First-principles data

We ran r2SCAN meta-GGA on tetragonal RhPdZnSn (space group I-4m2, no. 119) and found that its mean Bader basin volume (Rh) is 17.5 Å³, its mean Bader basin volume (Pd) is 16.8 Å³, its mean Bader basin volume (Zn) is 11.6 Å³ and its mean Bader basin volume (Sn) is 15.8 Å³.